Simulation summary

We ran r²SCAN+rVV10 on a shorted capacitor of polar (Pca21) Hf0.5Zr0.5O2 (001) between Ag(110) electrodes (8 cation planes thick, ordered alloy, fcc Ag strained to fit the film, abrupt single-domain model, polarization counted from cubic fluorite) (remark: not checked against measurements) and found that its mean bulk cation–anion polar displacement along the out-of-plane direction is 0.29 Å.